Simulation summary

Ga_In (site 1 of 2) in InBP2 (P3m1) (1 in 8) was studied in WC (remark: doubtful: it includes the strain energy of another functional's geometry), where its substitution energy equals -1.14 eV.
A neutral S vacancy (next to 1 Ga, 1 Mg and 2 Y) in MgYGaS4 (Imma) (28-atom cell) was studied in M06, where its theoretical widest gap near the Fermi level equals 1.781 eV and its theoretical gap between filled and empty levels equals 1.781 eV.
Neutral V_Ta (4-fold site) in T2-Ta5B2Si (32-atom cell, from the pure elements) was studied in SevenNet-0 (machine-learned potential), where its defect formation energy equals 1.62 eV.
the Tl2HgGeTe4 (0 0 1) surface (I-42m) (10.5 Å film) was studied in HISS+SOC, where its work function equals 5.29 eV.
La2FeNiGe4 (Amm2) was studied in r2SCAN+rVV10, where its density of states within about 0.4 eV of the Fermi level equals 0.503 states/eV per atom, its spin polarisation near the Fermi level equals -22.27 % and its largest spin moment on one atom equals 2.460 μB.
Within revTPSS, the Sn3SeTe2 (11-20) surface (P-3m1) (6.5 Å film) (remark: doubtful) is found to have a work function of 4.25 eV.
P_N (site 1 of 2) in Y5TiN6 (C2/m) (1 in 18) was studied in r²SCAN, where its density of states within about 0.4 eV of the Fermi level equals 0.172 states/eV per atom.
the Li2ZnSi (1 1 0) surface (F-43m) (4.2 Å film) was studied in GGA-PBEsol, where its mean distance to the nearest neighbour equals 2.485 Å, its distance between the film's outermost nuclei equals 2.630 Å and its shortest distance between two atoms equals 2.411 Å.